First-principles data

gas-phase reaction WCl5 + H2O → WCl4(OH) + HCl
functional: PBE0-D3(BJ)
remark: not checked against measurements; spin-orbit coupling is treated only roughly; the barrier from the reactants' complex may be much higher
enthalpy of activation, ΔH‡, at T = 298 K for a single step, with separated reactants as the zero of enthalpy: 9.0 kJ/mol
ΔS_act at 298 K, 1 bar (one step, reactants at infinite separation): -145 J/(mol K)

the gas-phase ligand exchange Co(CH2CHCH2)(CO)3 + Zn(C2H5)2 → Co(C2H5)(CO)3 + Zn(CH2CHCH2)(C2H5)
functional: ωB97M-V//ωB97X-D3(BJ)
remark: not checked against measurements; the saddle lies below the separated products
H(TS) − H(separated reactants) at 298 K on the singlet (S = 0) surface: 48.7 kJ/mol

gas-phase reaction Si(CH3)2(N(CH3)2)2 + SiH3OH → Si(CH3)2(OSiH3)(N(CH3)2) + HN(CH3)2, second reactant: a molecular model of a lone silanol, in its smallest model; surface modeled: silica
functional: PBE0-D3(BJ)//ωB97X-D3(BJ)
remark: not checked against measurements; part of the path wasn't followed, so the barrier may be higher
H(TS) − H(separated reactants) at 298 K on the singlet (S = 0) surface: 41.9 kJ/mol

gas-phase reaction TaH(OEt)4 → Ta(OEt)3 + EtOH
functional: CCSD(T)//PBE0-D3(BJ)
remark: not checked against measurements; the saddle lies below the separated products
single-step enthalpy barrier at 298 K: 226.8 kJ/mol

gas-phase reaction Al(NEtMe)3 + NH3 → Al(NH2)(NEtMe)2 + HNEtMe
functional: r2SCAN-D4//PBE0-D3(BJ)
remark: not checked against measurements; the saddle lies below the separated products; the reactants first form a complex; the barrier from the reactants' complex may be much higher
enthalpy of activation, ΔH‡, at T = 298 K for a single step, with separated reactants as the zero of enthalpy: -46.5 kJ/mol

addition reaction WOF4 + SiH4 → W(SiH3)(OH)F4 in the gas phase
functional: ωB97M-V//ωB97X-D3(BJ)
remark: not checked against measurements
H(TS) − H(separated reactants) at 298 K on the singlet (S = 0) surface: 209.7 kJ/mol

gas-phase reaction MoOCl4 + Si(OH)(OSiH3)3 → MoO(OSi(OSiH3)3)Cl3 + HCl, second reactant: a molecular model of a lone silanol; surface modeled: silica
functional: ωB97M-V//ωB97X-D3(BJ)
remark: not checked against measurements
H(TS) − H(separated reactants) at 298 K on the singlet (S = 0) surface: 1.2 kJ/mol

gas-phase reaction Al(CH3CH(CH2)CH3)2(N(CH3)2) → Al(CH3CH(CH2)CH2)(CH3CH(CH2)CH3) + HN(CH3)2
functional: r2SCAN+rVV10//PBE0-D3(BJ)
remark: the same calculation in ωB97M-V missed its lab check on main-group barriers; the saddle lies below the separated products
single-step activation enthalpy at 298 K: 148.2 kJ/mol

gas-phase reaction TiCp2Cl2 + H2 → TiCpHCl2 + CpH
functional: PBE0-D3(BJ)
remark: not checked against measurements
enthalpy of activation, ΔH‡, at T = 298 K for a single step, with separated reactants as the zero of enthalpy: 168.8 kJ/mol
ΔS_act at 298 K, 1 bar (one step, reactants at infinite separation): -103 J/(mol K)